According to r2SCAN, tetragonal CuPAs2 [I-42d, No. 122] has a volume of 20.1 Å³ per atom.

At the HSE12+SOC level, the (100) surface plane of orthorhombic Pb3CdS4 [Imm2, No. 44] (8.1 Å thick film) (remark: doubtful: it includes the strain energy of another functional's geometry) shows a surface energy of 0.15 J/m².

According to PBEsol, trigonal Nb2Ru [P-3m1, No. 164] has a density of states within about 0.2 eV of the Fermi level of 0.489 states/eV per atom, a shear modulus (Hill average) of 97.34 GPa, a Young's modulus (Hill average) of 256.7 GPa, an elastic constant C11 of 356.8 GPa, an elastic constant C12 of 163.9 GPa and an elastic constant C13 of 184.7 GPa.

At the PBEsol level, Hf substituting for Nb in Nb2PdAl3 [P63/mmc] (1 in 12) shows a density of states within about 0.4 eV of the Fermi level of 0.490 states/eV per atom.